- ordered Ga0.75Al0.25N [Pm], (001) biaxial strain, ε = -3%: SevenNet-l3i5 (machine-learned potential) E_strained − E_unstrained 23.41 meV atom⁻¹, average in-plane stress (σxx + σyy)/2 (tensile > 0) -11.23 GPa
- Zn2Mg5O7 [I4/mmm]: SevenNet-l3i5 (machine-learned potential) formation energy from the elements -2.30 eV per atom
- HfMgCaGe2 [Cmmm]: PBEsol formation energy from the elements -0.53 eV per atom
- TiMg2SiO6 [R3], +1.6% biaxial strain in (10-10), no Poisson relaxation: LDA average electron effective mass 1.96 mₑ
- Ta2Zr3 [P3m1]: EAM (force field) (remark: doubtful: it relaxed to a cell whose proportions differ from the given one's by over 8%) c44 25.89 GPa
- Fe7O8 [R-3m], -4.5% uniaxial strain parallel to [0001]: PBEsol lattice parameter along the a axis 5.952 Å, c-axis lattice parameter 14.30 Å, crystallographic density Dx 5.891 g cm⁻³, mean nearest-neighbour distance 2.064 Å, shortest bond length from Fe to its first coordination sphere 2.040 Å, distance from iron to the furthest atom in its first coordination sphere 2.103 Å
- NbZrN2 [P4/mmm], -2% uniaxial strain parallel to [110]: r2SCAN volume per atom 11.2 Å³ per atom
- MoCrN2 [P-3m1], (0001) biaxial strain, ε = +2.4%: r2SCAN (remark: doubtful) density of electronic states g(E) within roughly 0.2 eV on either side of the Fermi level 0.709 states/eV per atom, Fermi-surface average of vF 4.054 10⁵ m/s